formula  symmetry  functional  remark  heat of formation [eV per atom]  observed
Sn2In2Mg4CaSr  #38  PET-MAD-S 1.6 (machine-learned potential)  -  -0.44  -
aluminum antimonide  #136  PBEsol  -  -0.04  AlSb (F-43m): formation enthalpy = -50.2 kJ/mol
Pb2ClF5  I4mm  HSE06  -  -1.94  -
Zn3Hg3Mg2Se8  #156  HSE06  -  -0.77  -
Sn2Au3AgPd6  #8  LDA  -  -0.34  -
GaInTeS5  #1  WC  -  -0.33  -
Au2Nb3Hf3  #155  PBEsol  -  -0.28  -
VSi2I6  #12  r2SCAN  doubtful: it includes the strain energy of another functional's geometry  -0.46  -
CuPtSbS2  #36  PET-OMat-S (machine-learned potential)  -  -0.37  -
In2Cu2STe3  #5  SCAN  doubtful: it includes the strain energy of another functional's geometry  -0.37  -
Hf3TaC2N2  Cmmm  LAK  doubtful: it includes the strain energy of another functional's geometry  -1.32  -
Zn2HgSeTe2  #156  HSE06  doubtful: it includes the strain energy of another functional's geometry  -0.53  -